{"formula": "NH2/NH-terminated β-Si3N4(0001) (6.0 NH2 nm⁻², 6.0 NH nm⁻²)", "case": "band of the symmetric C-H stretch of CH3 bonded to N (mixed with the C-H stretch of CH3 bonded to N; 2 modes per cell) at the reacting site after the step N-H* + HfCp(NMe2)3 → N-Hf(C5H5)(NMe2)2* + HNMe2, 1.5 nm² surface cell", "xc": "r2SCAN+rVV10", "remark": "not checked against measurements; the product may have lower forms", "IR intensity per cell with the field normal to the surface [km/mol]": 120}
{"formula": "otherwise H-covered Si(001)-2×1", "case": "band of the antisymmetric deformation of SnH3 bonded to Ge (2 modes per cell) at the reacting site after the step SnH4(g) → SnH3* + H* (at the two atoms of one dimer (bare Ge and bare Ge)), 2.4 nm² cell", "xc": "GGA-PBEsol", "remark": "not checked against measurements; the product may have lower forms; rough, from few k-points", "per-cell infrared absorption intensity summed over x and y in the surface plane [km/mol]": 120}
{"formula": "(101) surface of α-cristobalite SiO2 with 4.9 Q³ silanols/nm²", "case": "band of the Hf-O stretch of OH bonded to Hf (one mode per cell) at the reacting site before the step Hf-O-H* + SiH3(NiPr2) → Hf-O-SiH3* + HNiPr2 (earlier: HfCl4 binds at O-H and loses Cl as HCl, then H2O replaces the grafted group's Cl with OH, releasing HCl (three times)), 1.6 nm² surface cell", "xc": "GGA-PBEsol", "remark": "not checked against measurements; less sure, as it couples to atoms that were held; rough, from few k-points", "per-cell infrared absorption intensity summed over x and y in the surface plane [km/mol]": 180}
{"formula": "hydrogen-terminated germanium (111) with one hydrogen atom on every surface atom", "case": "band of the bend of GeH bonded to three Ge (18 modes per cell), 1.2 nm² surface cell", "xc": "GGA-PBEsol", "remark": "not checked against measurements", "IR intensity per cell with the field normal to the surface [km/mol]": 0.0}
{"formula": "OH-terminated α-Al2O3(0001) with 15.3 bridging OH nm⁻²", "case": "band of the O-H stretch of hydrogen-bonded OH bonded to two Al (one mode per cell) at the reacting site after the step O-H* + MoOCl4 → O-MoOCl3* + HCl, 1.4 nm² surface cell", "xc": "r2SCAN+rVV10", "remark": "not checked against measurements; the product may have lower forms", "IR intensity per cell with the field normal to the surface [km/mol]": 1.1}
{"formula": "clean Ru(0001) surface", "case": "band of the Si-C stretch of CH3 bonded to Si (mixed with the rock of CH3 bonded to Ru and Si; one mode per cell) at the reacting site before the step Cl* + SiMe3* → SiMe3Cl (earlier: SiMe3Cl dissociates at its bond to Cl), 1.0 nm² surface cell", "xc": "GGA-PBEsol", "remark": "not checked against measurements", "IR intensity per cell with the field normal to the surface [km/mol]": 1.9}